{"formula": "delafossite AgInO₂", "xc": "r2SCAN+rVV10", "ρ_calc [g/cm3]": 7.26, "decomposition energy ΔE_d (compound minus competing phases) [meV/atom]": -22, "cohesive energy E_c [eV per atom]": 4.15}
{"formula": "C1b MnPtSn", "xc": "r²SCAN", "ρ_calc [g/cm3]": 10.25, "decomposition energy ΔE_d (compound minus competing phases) [meV/atom]": -17, "cohesive energy E_c [eV per atom]": 4.61, "density of states at the Fermi level [per eV per atom]": 0.56}
{"formula": "Chevrel phase ErMo₆S₈(112̄0)", "xc": "r²SCAN", "r2SCAN E_ads(CO₂, molecular) [eV]": -0.42}
{"formula": "Cd3TeS2", "sg": "Fdd2", "xc": "r2SCAN+rVV10", "modulus of rigidity (G) [GPa]": 15, "Young's modulus of elasticity [GPa]": 42}